First-principles data

crystal  space group  case  theory  result
(10-11) PtAg2 surface  P-3m1, No. 164  11.4 Å thick layer  DFT-LDA  density of states within about 0.2 eV of the Fermi energy 0.399 states/eV per atom
Pt8Ge  I4/mmm  (100) surface, 12.4 Å film  HSE06 hybrid DFT  computed band gap 0.00 eV
B20 RuGe  P2_13, No. 198  Os substituting for Ru (Os(Ru)), site fraction 1/16  PET-OMat-S (machine-learned potential)  substitution energy 0.64 eV
Ca4H3F5  Pm, No. 6  -  DFT (PBEsol)  V/N 11.9 A^3/atom